O-precovered Ru(0001) (0.25 ML, hcp sites, 2×2), surface Ru atom (bonded to O and 9 Ru, and to Cl of the adsorbate; 1.1 Å below the adsorbate-free surface's top heavy atom; one of 2 alike) beside intact adsorbed NbCl5, adsorbed at a surface density of 0.99 × 10¹⁴ per cm²
functional: PBEsol ΔSCF on r2SCAN+rVV10 geometries
remark: its lab check passed, but had no case like this
binding energy of the Ru 3d5/2 photoemission line (zero at the Fermi level, calibrated using one measured line): 280.14 eV
Ru 3d5/2 CLS relative to the substrate component: 0.15 eV